When Pd5BH4 in I4, no. 79 is calculated with DFT-r2SCAN, the calculated energy gap is 0.00 eV.
We ran r2SCAN+D4 on ThTe5 in Cmcm and found that its net magnetization is 0.00 μB per atom.
We ran DFT-r2SCAN on Sc2Sn3TeO12 in Cmmm, no. 65 and found that its heat of formation is -2.26 eV/atom.
When CeSbNTe2 in R-3m, no. 166 is calculated with DFT-r2SCAN, the shear modulus μ is 17 GPa and the tensile modulus is 43 GPa.
We ran DFT-r2SCAN on Pd2Be3B in P63/mmc, no. 194 and found that its net magnetization is 0.00 μB per atom.
When AgInSiTe4 in I-4, no. 82 (temperature: 300) is calculated with Boltzmann equation in r2SCAN, the Tr(κL)/3 at room temperature from DFT (r2SCAN) and the Boltzmann transport equation is 2.09 W/(m K), the minimum principal component of κph(300 K) from the BTE at the r²SCAN level is 1.97 W/(m K), the κL,max/κL,min at room temperature (r2SCAN, BTE) is 1.09, the mean ratio of phonon line width to phonon frequency at room temperature (DFT-BTE, r2SCAN) is 1.63 % and the fraction of the phonon thermal conductivity carried by interband tunneling at room temperature (r2SCAN BTE) is 2.10 %.
We ran DFT-r2SCAN on Cs2NaIrF6 in Fm-3m, no. 225 and found that its heat of formation is -2.54 eV/atom.
We ran DFT-r2SCAN on RbCuF3 in I4/mcm and found that its largest atomic magnetic moment is 0.72 μ_B, its net magnetization is 0.00 T and its min(E_non-FM) − EFM is -59 meV per magnetic atom.
When CoZn3 in P63/mmc, no. 194 is calculated with DFT-r2SCAN, the K0 is 118 GPa.
We ran DFT-r2SCAN on B4C3 in R-3m, no. 166 and found that its D_calc is 2.29 g/cm^3, its energy above the convex hull of competing phases is 515 meV/atom, its energy of cohesion is 6.36 eV/atom and its Fermi-level density of states is 0.31 per eV per atom.
We ran r2SCAN, with independent particles on BaIr4Be4 in P42/n, no. 86 and found that its k (film, λ = 193 nm) is 1.61, its Re(ñ) of the film at 193 nm is 1.61 and its thickness giving an optical density (OD) of 3 at a wavelength of 193 nm is 67 nm.
We ran r2SCAN+U on AlCrF6 in R-3, no. 148 (remark: the magnetic order is undecided) and found that its largest atomic magnetic moment is 2.41 μ_B, its net magnetization is 0.39 T and its min(E_non-FM) − EFM is 0.0 meV per magnetic atom.
When Mn3NbO8 in P1, no. 1 is calculated with DFT-HSE06, the heat of formation is -1.97 eV/atom.
We ran AMSET (on r2SCAN's bands) on CsGeCl3 in Cmc21 and found that its electron mobility in the photodiode is 16.2 cm² V⁻¹ s⁻¹ and its hole mobility in the photodiode is 44.1 cm² V⁻¹ s⁻¹.
When guyanaite (chromium oxide hydroxide) in Pmn21, no. 31 is calculated with r2SCAN+U, the heat of formation is -1.92 eV/atom. Experiment gives Cr2O3(H2O) (phase not stated) a formation enthalpy of -358 kcal/mol (298 K).
When 2H β-copper thiocyanate is calculated with HSE06, without spin-orbit coupling, the calculated band gap energy Eg of the photodiode material is 3.50 eV.